Computed values

crystal	space group	system	method	remark	result
Mo(HBr)NBr2 adsorbed on Mo/N-terminated β-Mo2N(001)	-	-	rev-vdW-DF2	this method missed its lab check; a bond is so stretched that an adsorbate may be little more than its pieces; some starts fell apart, so it may be short-lived	formation energy (against Mo(s), HBr(g), NH3(g) and H2(g)) -3.70 eV
NH3 adsorbed on bare α-quartz SiO2(0001), closed by siloxane bridges	-	coverage 0.70 per nm², intact	r2SCAN+rVV10	not checked against measurements	adsorption energy (negative if bound) -0.20 eV
gas-phase negative ion formation via e⁻ + TiF4(AsH3) → TiF3(AsH3)⁻ + F	-	-	PBE0-D3(BJ)//ωB97X-D3(BJ)	not checked against measurements	thermochemical threshold energy at 0 K 4.61 eV
hafnon (hafnium silicate)	-	substitutional N on the O site, charge 0, spin 1/2, about Cs symmetry, nucleus: O with 1 Si at 1.63 Å and 2 Hf at 2.11 to 2.28 Å, 2.82 Å from the atom with the most spin, mean of 2 alike	DD-PBE0 on HSE06 geometries	-	isotropic ¹⁷O hyperfine coupling a -8.06 MHz; axial ¹⁷O hyperfine coupling b (A∥ = a + 2b) -3.68 MHz; net spin on the atom (in its Voronoi cell) 0.021 electrons
Sn:ZrO2, monoclinic P21/c, with Sn on 6.25% of cation sites and uncompensated V_O on 1.56% of O sites	-	stress-free, one quasi-random Zr30Sn2O63 cell	r2SCAN meta-GGA	not checked against measurements	energy relative to the polar Pca21 phase -37.4 meV per formula unit
inward diffusion of P at the Ni-terminated δ-Ni2Si(100) surface	-	axes b < a < c, 1.9 P atoms/nm², from its most stable site on the surface to that up to 2.15 Å deep	RPBE + harmonic transition-state theory on rescaled rev-vdW-DF2 geometries and vibrations	not checked against measurements; the saddle leads to a state with a displaced host atom	log10 of the rate constant in s⁻¹ (200 °C) -2.5; log10 of the rate constant in s⁻¹ (300 °C) 0.1; log10 of the rate constant in s⁻¹ (400 °C) 2.0
Mo(110) (clean surface)	-	inhibitor layer of ethanol (bound by EtOH → C2H5O* + ½ H2), 1.54 nm² cell	optB88-vdW//r2SCAN+rVV10	r2SCAN+rVV10 missed its lab check on layers' densities and losses	reaction energy per added molecule (from 0 to 0.7 per nm²) -1.95 eV; reaction energy per added molecule (from 0.7 to 1.3 per nm²) -1.86 eV; reaction energy per added molecule (from 1.3 to 2.6 per nm²) -1.92 eV; reaction energy per added molecule (from 2.6 to 3.3 per nm²) -1.83 eV; reaction energy per added molecule (from 3.3 to 4.6 per nm²) -1.73 eV; reaction energy per added molecule (from 4.6 to 5.2 per nm²) -1.22 eV
Cl substituting for Al at the metastable form of the coincidence interface of NiAl(110) with N-terminated wurtzite AlN(000-1)	-	one solute atom per 0.93 nm², matched at 8:11 surface cells, rotated by 12.4°, AlN strained by 3.7% and -2.7%	GGA-PBEsol	not checked against measurements; an idealized interface, with no sites tried inside the AlN; the clean interface may be only metastable; the solute relaxes over 1 Å off that site	segregation energy from a substitutional site in bulk NiAl (negative if bound) (most stable site) -2.34 eV
Al4OSi6Sr10	Immm	r2SCAN structure, axes a < b < c	LAK + Boltzmann transport with a constant relaxation time	the same calculation in r2SCAN missed its lab check on Hall coefficients for a constant mean free path; the mean Hall coefficient's sign depends on the scattering that is assumed; so anisotropic that a polycrystal's value can lie far from the mean; numerically unsure, as it hardly conducts in one direction	ordinary weak-field Hall coefficient at 295 K (negative if electron-like) (field along a) -403 ×10⁻¹⁰ m³/C; ordinary weak-field Hall coefficient at 295 K (negative if electron-like) (field along b) -34.2 ×10⁻¹⁰ m³/C; ordinary weak-field Hall coefficient at 295 K (negative if electron-like) (field along c) 11.5 ×10⁻¹⁰ m³/C; ordinary weak-field Hall coefficient at 295 K (negative if electron-like) (averaged over directions) -142 ×10⁻¹⁰ m³/C
La-Nb co-doped m-HfO2 (P21/c), 6.25 cat% La and 6.25 cat% Nb	-	clamped to the polar phase's (001) plane at +2% biaxial strain, in its own lowest orientation, one quasi-random Hf28La2Nb2O64 cell	GGA-PBEsol	not checked against measurements	mean static permittivity (at fixed strain) 20.6; static permittivity normal to the film (at fixed strain, with its long axis in the film's plane and its twofold axis in the film's plane) 23.9; mean optical permittivity 5.06; lowest principal static permittivity (at fixed strain) 16.7; middle principal static permittivity (at fixed strain) 20.6; highest principal static permittivity (at fixed strain) 24.4
unsupported 8-cation-layer ZrO2 (011) slab cleaved from the centrosymmetric orthorhombic Pbcn phase	-	indexed on a 5.0 × 5.6 × 5.2 Å cell, with 2 H2O taken up on each face per 38 Å² cell	one-shot HSE06 on r2SCAN+rVV10 orbitals and geometries	the same calculation in r2SCAN+rVV10 missed its lab check; the Pbcn crystal isn't quite a minimum; it may have no barrier to the lower form; rough, as the bare film leaves this phase; only metastable	energy change from the bare film (per H2O taken up, negative if favorable) -1.396 eV
silicon	-	substitutional Y impurity, charge -1, atom: Si with 3 Si at 2.33 to 2.34 Å and 1 Y at 2.78 Å, 2.8 Å from the defect	HSE06 ΔSCF on r2SCAN geometries	such values missed their lab check; one k-point can split like atoms by about 0.3 eV; the frozen core may make Si's shifts 10 to 20% too large	core-level Si 2p binding-energy shift (relative to the perfect crystal) -1.08 eV
zinc oxide	-	substitutional Co on the Zn site, in its lowest form at each charge	HSE06 hybrid DFT	not checked against measurements	lowest principal value of the elastic dipole (positive if it expands the crystal) (charge +1, Fermi level at the valence band top) 0.0 eV; middle principal value of the elastic dipole (positive if it expands the crystal) (charge +1, Fermi level at the valence band top) 0.8 eV; highest principal value of the elastic dipole (positive if it expands the crystal) (charge +1, Fermi level at the valence band top) 1.7 eV
overall reaction IrF6(g) + (3/2) Al(CH3)3(g) = IrAl(s) + (1/2) AlF3(g) + (9/2) CH3F(g)	-	-	ωB97M-V with measured sublimation enthalpies and rev-vdW-DF2's formation energy of the solid	this method missed its lab check	reaction enthalpy at 298 K -8.68 eV
Co(0001) (clean surface)	-	reaction CoCp2 → C10H9Co* + H* (by C-H scission; CoCp2 = bis(cyclopentadienyl)cobalt) at a full inhibitor layer of aniline (bound by aniline → C6H6N* + ½ H2; 2.0 per nm²), 1.47 nm² cell	optB88-vdW//r2SCAN+rVV10	not checked against measurements; an unconfirmed saddle; the inhibitors move aside, over an unknown barrier	transition-state energy (relative to the separated reactants) -0.10 eV; shift of the transition-state energy by the inhibitor (inhibited less uninhibited surface, each at its best site) 0.92 eV
amorphous multicomponent oxide with In, Ga and Zn cations in a mole ratio of 5:1:6	-	O atom (of a hydroxyl; neighbours Zn at 2.06 Å (which has 4 O), Zn at 2.11 Å (4 O), In at 2.25 Å (6 O); H at 1.001 Å; 1.0 Å from the defect) at interstitial H (charge +1; as a hydroxyl; nearest metals Zn at 2.4 Å, Zn at 2.5 Å, In at 2.5 Å, Zn at 2.5 Å and Ga at 2.6 Å)	r2SCAN ΔSCF	a learned potential made the glass; without the cell's charged background, about 0.2 eV higher per unit of positive charge	core-level O 1s binding-energy shift (relative to its element's mean in the defect-free film) 1.33 eV